DFT results

the reaction SiH3F* → SiH2F* + H* on Si-terminated ZrSi2(021) (axes c < a < b) by rev-vdW-DF2 (remark: this method missed its lab check; the barrier may be too low, as DFT didn't follow the whole path) → activation energy (E_a) relative to the adsorbed reactant state 0.25 eV, saddle-point energy with respect to the gaseous reactant -0.23 eV
N2O(ads) → NO(ads) + N(ads) on Me-amd-precovered (2.5 nm⁻²) Rh(111), 1.57 nm² cell, Me-amd: N,N'-dimethylacetamidinate by optB88-vdW//rev-vdW-DF2 (remark: the same calculation in rev-vdW-DF2 missed its lab check on clean surfaces' barriers) → activation energy (E_a) relative to the adsorbed reactant state 0.30 eV, reverse E_a relative to isolated adsorbed products 2.03 eV, saddle-point energy with respect to the gaseous reactant -0.69 eV
the reaction IrH(PF3)4* → Ir(PF3)4* + H* on Ir(111) precovered with 3.7 N per nm², 1.61 nm² cell by rev-vdW-DF2 (remark: this method missed its lab check on clean surfaces' barriers; an adsorbed state may be short-lived; the barrier may be too low, as DFT didn't follow the whole path) → activation energy (E_a) relative to the adsorbed reactant state 0.51 eV, reverse E_a relative to isolated adsorbed products 1.12 eV
the reaction MoO2I2* → MoOI2* + O* on Mo(321) precovered with 7.2 CO per nm², 1.11 nm² cell by RPBE//rev-vdW-DF2 (remark: the layer rearranges into a higher form than its reference, and a lower one may exist; it may split as it lands; the saddle has no imaginary mode on a rigid slab; the surface itself rearranges) → activation energy (E_a) relative to the adsorbed reactant state 0.36 eV
reaction Ni(tmeda)Cl2* → Ni(CH3N(CH2)CH2CH2N(CH3)CH3)Cl2* + H* on Ni/Si-terminated NiSi(111) precovered with 5.2 Cl per nm², 1.54 nm² cell, tmeda: tetramethylethylenediamine by RPBE//rev-vdW-DF2 (remark: the layer rearranges into a higher form than its reference, and a lower one may exist; the search may have missed a lower arrangement of the layer; may be bound too weakly, as this method favours another spin; the reactant is unbound in this method, so this means little) → activation energy (E_a) relative to the adsorbed reactant state 2.34 eV
the reaction Ru(MeCp)2* → Ru(MeCp)* + (MeCp)* on Ru(0001) precovered with 7.5 NH per nm², 1.59 nm² cell by r2SCAN+rVV10//rev-vdW-DF2 (remark: the same calculation in rev-vdW-DF2 missed its lab check on clean surfaces' barriers; the layer has a lower arrangement that the search missed; DFT didn't follow the whole path) → activation energy (E_a) relative to the adsorbed reactant state 1.90 eV, saddle-point energy with respect to the gaseous reactant 0.71 eV
the reaction MoBr4* → MoBr3* + Br* on Si-terminated tetragonal MoSi2(112) precovered with 16.9 Si per nm², 1.24 nm² cell by r2SCAN+rVV10//rev-vdW-DF2 (remark: the same calculation in rev-vdW-DF2 missed its lab check on clean surfaces' barriers; the surface itself rearranges; the layer rearranges into a lower form than its reference; an adsorbed state may be short-lived; the layer has a lower arrangement that the search missed; the saddle has no imaginary mode on a rigid slab; counts from the reactant's rearranged layer) → activation energy (E_a) relative to the adsorbed reactant state 0.17 eV
reaction Al(hfac)I2* → AlI2* + hfac* on Al/Cu-terminated θ-CuAl2(101), hfac: hexafluoroacetylacetonate by rev-vdW-DF2 (remark: this method missed its lab check; DFT didn't follow the whole path) → activation energy (E_a) relative to the adsorbed reactant state 0.62 eV, saddle-point energy with respect to the gaseous reactant -1.25 eV
H transfer from adsorbed CH3CH2CHC to the Si/Ti-terminated C54-TiSi2(131) surface (unit cell with a < b < c) to give CH3CHCHC* and H* by r2SCAN+rVV10//rev-vdW-DF2 (remark: the same calculation in rev-vdW-DF2 missed its lab check) → activation energy (E_a) relative to the adsorbed reactant state 0.43 eV
dissociation of H from adsorbed BH2OC(CH3)(CHC(CH3)(O)), leaving BHOC(CH3)(CHC(CH3)(O))* with H* also adsorbed, at Co(0001) by r2SCAN+rVV10//rev-vdW-DF2 (remark: the same calculation in rev-vdW-DF2 missed its lab check; a lower, chelated state may have been missed) → activation energy (E_a) relative to the adsorbed reactant state 0.44 eV
CH3C(CH2)NCHCHN* → CH2C(CH2)NCHCHN* + H* on the Al-terminated NiAl(100) surface by rev-vdW-DF2 (remark: this method missed its lab check) → activation energy (E_a) relative to the adsorbed reactant state 1.08 eV
reaction Hf(CH3O)(MeCp)2(NH2)* → Hf(MeCp)2(NH2)* + CH3O* on Hf/N-terminated HfN(100) by optB88-vdW//rev-vdW-DF2 (remark: the same calculation in rev-vdW-DF2 missed its lab check) → activation energy (E_a) relative to the adsorbed reactant state 1.23 eV
Co(CH2CHCH2)(CO)3* → Co(CO)3* + CH2CHCH2* step on Si-terminated CoSi2(111) already holding 5.4 CH3* per nm², cell cross-section 1.49 nm^2 by optB88-vdW//rev-vdW-DF2 (remark: the same calculation in rev-vdW-DF2 missed its lab check on clean surfaces' barriers; the surface itself rearranges; the barrier may be far too high, as the path may not begin at the reactant's lowest pose; a lower path may have been missed) → activation energy (E_a) relative to the adsorbed reactant state 1.95 eV
reaction Si2Cl6* → 2 SiCl3* on Si-terminated PtSi(011) (axes b < a < c) precovered with 17.7 Pt per nm², cell cross-section 1.58 nm^2 by optB88-vdW//rev-vdW-DF2 (remark: the same calculation in rev-vdW-DF2 missed its lab check on clean surfaces' barriers; a lower path, on which other bonds change too, may exist; only an estimate, as no saddle converged) → activation energy (E_a) relative to the adsorbed reactant state 0.56 eV, saddle-point energy with respect to the gaseous reactant -0.37 eV
splitting of C2H5* into CH3* and CH2* on the Ni2Al3(10-11) surface with aluminum as the outermost layer by rev-vdW-DF2 (remark: this method missed its lab check) → activation energy (E_a) relative to the adsorbed reactant state 1.93 eV
reaction Ni(CH2CHCH2)(Cp)* → Ni(cyclo[CCHCHCHCH])(CH2CHCH2)* + H* on Ni-terminated δ-Ni2Si(100) (axes b < a < c) precovered with 3.8 Cl per nm², cell cross-section 1.05 nm^2 by RPBE//rev-vdW-DF2 (remark: the layer rearranges into a higher form than its reference, and a lower one may exist; the reactant is unbound in this method, so this means little) → activation energy (E_a) relative to the adsorbed reactant state 1.41 eV
decomposition of adsorbed Mo(NH3)I2 to adsorbed MoI2 and NH3 over the Mo/N-terminated (001) surface of β-Mo2N by rev-vdW-DF2 (remark: this method missed its lab check; the barrier may be far too high, as the path may not begin at the reactant's lowest pose) → activation energy (E_a) relative to the adsorbed reactant state 0.69 eV
*CH3CH2CH3 → *CH3CH2CH2 + *H on the Si/Ti-terminated Ti5Si3(0001) facet by RPBE//rev-vdW-DF2 (remark: the program warned about an electronic state; the reactant is unbound in this method, so this means little) → activation energy (E_a) relative to the adsorbed reactant state 0.70 eV
SiBr3N(CH3)2* → SiBr2N(CH3)2* + Br* on the Si-terminated Mo5Si3(110) surface by rev-vdW-DF2 (remark: this method missed its lab check) → activation energy (E_a) relative to the adsorbed reactant state 0.29 eV, saddle-point energy with respect to the gaseous reactant -0.38 eV
reaction AlI* → Al* + I* on Al/Rh-terminated RhAl(110) precovered with 7.9 P per nm², cell cross-section 1.01 nm^2 by optB88-vdW//rev-vdW-DF2 (remark: the same calculation in rev-vdW-DF2 missed its lab check on clean surfaces' barriers; the surface itself rearranges; the layer rearranges into a lower form than its reference; the layer has a lower arrangement that the search missed; counts from the reactant's rearranged layer; the search may have missed a lower arrangement of the layer) → activation energy (E_a) relative to the adsorbed reactant state 1.43 eV
the reaction Ti(CH3CH(CH3)O)3* → TiO(CH3CH(CH3)O)2* + CH3CHCH3* on N/Ti-terminated TiN(100) by r2SCAN+rVV10//rev-vdW-DF2 (remark: the same calculation in rev-vdW-DF2 missed its lab check) → activation energy (E_a) relative to the adsorbed reactant state 0.75 eV
elementary step Rh(CH2CHCH2)(CO)2* → Rh(CH2CCH2)(CO)2* + H* on the Rh-precovered (20.2 per nm²) Si-terminated RhSi(011) surface of MnP type, axes b < a < c, cell cross-section 1.58 nm^2 by RPBE//rev-vdW-DF2 (remark: an adsorbed state may be short-lived; it may split as it lands; the surface itself rearranges) → activation energy (E_a) relative to the adsorbed reactant state 0.87 eV
the reaction SiH3CH3* → SiH2CH3* + H* on Si-terminated NiSi2(111) precovered with 7.8 CO per nm², 1.15 nm² cell by rev-vdW-DF2 (remark: this method missed its lab check on clean surfaces' barriers; an adsorbed state may be short-lived; the layer has a lower arrangement that the search missed; the surface itself rearranges; the layer is metastable) → activation energy (E_a) relative to the adsorbed reactant state 0.52 eV
*Al(C2H5)2Cl → *Al(C2H5)2 + *Cl on the Al/Ru-terminated RuAl(110) facet by optB88-vdW//rev-vdW-DF2 (remark: the same calculation in rev-vdW-DF2 missed its lab check) → activation energy (E_a) relative to the adsorbed reactant state 0.29 eV, saddle-point energy with respect to the gaseous reactant -2.00 eV